DFT results

crystal; symmetry; case; functional; remark; result
oxygen vacancy (V_O) in amorphous indium aluminum oxide with In:Al = 2:1; -; mean over 3 O sites surrounded by 3 In, E_F at the conduction-band minimum, referenced to ½O₂; HSE; "a learned potential made the glass; not checked against measurements"; E_f (q = +2) 2.81 eV
2H-MoS2 (P63/mmc) with Zr on 2% of the Mo sites (3.7×10²⁰ cm⁻³); -; bulk layered crystal, periodic array of neutral dopants, at the undoped r2SCAN+rVV10 lattice, no spin-orbit coupling; r2SCAN on r2SCAN+rVV10 geometries; "not checked against measurements; its carriers just fill a band of the ordered array, and might be free in a random alloy"; "E_V(doped) − E_V(undoped) with the host cores aligned 0.083 eV; VBM spectral weight 87 %; fraction of the valence band edge state on zirconium 2.5 %; CBM shift upon doping, with host-core alignment 0.022 eV; fraction of spectral weight preserved at the conduction band edge 97 %; zirconium character of the conduction band edge 0.1 %"
α-quartz SiO2; P3221; C on O's site next to P on Si's site, net spin 0 μB at charge +3 and 1 μB at charge +2; HISS; "one charge is never the lowest (negative U); the pair isn't bound at some charges; an unsure charge correction; such values missed their lab check"; "lattice relaxation energy in charge state +3, starting from the relaxed structure of charge state +2 1.98 eV; lattice relaxation energy in charge state +2, starting from the relaxed structure of charge state +3 2.98 eV"
a-InGaZnO (In:Ga:Zn = 5:1:6); -; In atom (bonded to 5 O at 2.02 to 2.55 Å), defect-free, melt-quenched sample 6; HSE06 on r2SCAN geometries; "such values missed their lab check, which had only other elements; a learned potential made the glass"; ¹¹⁵In quadrupolar coupling constant C_Q -438 MHz
amorphous indium-gallium oxide (1:2 In:Ga); -; "O atom (bonded to 3 Ga; 2.88 Å from the defect) at an O vacancy with one H 4.3 Å away (charge +1; as H on metal; the missing O was bonded to 1 In and 2 Ga; the metals nearest to the vacant site are Ga at 1.9 Å, In at 2.0 Å, Ga at 2.3 Å, In at 2.9 Å and Ga at 3.5 Å)"; r²SCAN; "such values missed their lab check; a learned potential made the glass"; "C_Q(¹⁷O) 4.86 MHz; EFG tensor asymmetry 0.29"
(NH₂ + H)/AlN(10-10) (one Al-NH₂ bond per top Al, one N-H bond per top N); -; "Cl atom (bonded to Si; one of 2 alike) of intact adsorbed SiCl4, adsorbate coverage of 1.08 per nm²"; HSE06 ΔSCF on r2SCAN+rVV10 geometries; not checked against measurements; chemical shift ΔE_b of the chlorine 2p3/2 binding energy relative to chlorine bonded to silicon in SiCl₄ vapour -4.61 eV
Mo₂N (dimolybdenum nitride); No. 141; point defect Feᵢ; optB86b-vdW on r2SCAN geometries; "not checked against measurements; the host's order may not be its lowest; the perfect host can distort, which makes this less sure"; solution energy of Fe relative to bulk Fe 3.00 eV
crystalline BAs (F-43m) containing 3.12 Mg_B impurities per hundred B sites (1.1×10²¹ cm⁻³); -; neutral dopants in a periodic supercell, undoped r2SCAN lattice parameters, without SOC; TASK on r2SCAN geometries; not checked against measurements; "rigid-band Fermi energy measured downward from the valence band edge of the dopant-free host at matched hole density 0.440 eV; Fermi-level density of states N(E_F) for the same number of holes in rigid host bands 4.2e+21 per eV per cm³"
amorphous gallium-zinc oxide (1:5 Ga:Zn); -; "11 O atoms (those within 4 Å of the defect) at an O vacancy (charge +2; the missing O was bonded to 2 Ga and 1 Zn; nearest metals Ga at 1.9 Å, Zn at 2.2 Å, Zn at 3.3 Å, Zn at 3.5 Å and Zn at 3.5 Å)"; r²SCAN; "not checked against measurements; a learned potential made the glass; includes a lasting rearrangement of the glass; without the cell's charged background, about 0.2 eV higher per unit of positive charge"; mean O 1s binding energy shift in the initial-state approximation, relative to the same atoms without the defect 0.13 eV
amorphous In-Ga-Zn oxide (In:Ga:Zn = 2:1:3); -; Zn atom (bonded to 4 O at 1.89 to 2.04 Å), defect-free, quenched sample 3; r²SCAN; "such values missed their lab check; a learned potential made the glass"; "⁶⁷Zn quadrupole coupling constant (C_Q) 20.6 MHz; EFG tensor asymmetry 0.75"
amorphous Ga-Zn oxide (Ga:Zn = 2:1); -; "O atom (bonded to 3 Ga; 3.70 Å from the defect) at an O vacancy holding one H (charge -1; as H on metal; the missing O was bonded to 2 Ga and 1 Zn; nearest metals Ga at 1.6 Å, Zn at 1.8 Å, Ga at 3.1 Å, Zn at 3.4 Å and Ga at 3.5 Å)"; r²SCAN; "such values missed their lab check; a learned potential made the glass; metals trap two of the electrons"; "C_Q(¹⁷O) 4.93 MHz; EFG tensor asymmetry 0.68"
a-InGaZnO (In:Ga:Zn = 3:1:2); -; "O atom (bonded to 2 In and 2 Zn; 3.26 Å from the defect) at an O vacancy (charge 0; the missing O was bonded to 3 In and 1 Ga; nearest metals In at 1.9 Å, In at 2.1 Å, In at 2.3 Å, Ga at 2.9 Å and Zn at 3.3 Å)"; LAK on r2SCAN geometries; "such values missed their lab check; a learned potential made the glass"; C_Q(¹⁷O) 1.70 MHz
amorphous gallium-zinc oxide (5:1 Ga:Zn); -; "O atom (neighbours Ga at 1.80 Å (which has 3 O), Ga at 1.93 Å (4 O), Ga at 1.99 Å (5 O); 2.01 Å from the defect) at an O vacancy holding one H (charge +1; as H on metal; the missing O was bonded to 3 Ga and 1 Zn; nearest metals Ga at 1.7 Å, Ga at 2.1 Å, Ga at 2.3 Å, Zn at 2.8 Å and Ga at 3.5 Å)"; r²SCAN; "not checked against measurements; a learned potential made the glass; without the cell's charged background, about 0.2 eV higher per unit of positive charge; with the core hole its sign may differ"; "initial-state O 1s core-level shift (CLS) from the mean O binding energy in the defect-free film 0.77 eV; initial-state chemical shift of the O 1s XPS binding energy from the same atom's defect-free value 1.03 eV"
bare β-Ga₂O₃ (010) surface; -; "surface O atom (bonded to Ga, and to Cl of the adsorbate; 0.3 Å above the adsorbate-free surface's top heavy atom) beside reacted Cl2 (split into Cl (on O) and Cl (on Ga)), adsorbate coverage of 0.73 per nm²"; r2SCAN on r2SCAN+rVV10 geometries; "the surface is metastable, as it has a lower form; other products may be lower"; O Bader charge (ground state) -0.85 e
amorphous In-Ga-Zn oxide (In:Ga:Zn = 1:4:1); -; "H atom (neighbours Ga at 1.57 Å (which has 3 O); nearest O at 2.39 and 2.70 Å) at an O vacancy holding one H (charge 0; as H on metal; the missing O was bonded to 3 Ga; nearest metals Ga at 1.8 Å, Ga at 2.1 Å, Ga at 2.3 Å, Zn at 2.8 Å and Ga at 3.1 Å)"; LAK on r2SCAN geometries; "not checked against measurements; a learned potential made the glass; this form is never the stable one in HSE06"; "isotropic ¹H HFCC 5.0 MHz; principal value of A(¹H) with the smallest magnitude 3.6 MHz; principal hyperfine parameter A_ii of ¹H (second largest in magnitude) 3.7 MHz; ¹H hyperfine interaction along the principal axis of strongest coupling 7.8 MHz"
tetragonal (P42/nmc) ZrO2 with Sc on 12.5% of the cation sites and Mo on 6.25% of the cation sites; -; stress-free, one quasi-random Zr26Sc4Mo2O64 cell; r2SCAN+rVV10; -; "Bader charge of Sc (average) 2.14 e; Bader charge of Zr (average) 2.70 e; Bader charge of Mo (average) 2.83 e; Bader charge of O (average) -1.32 e"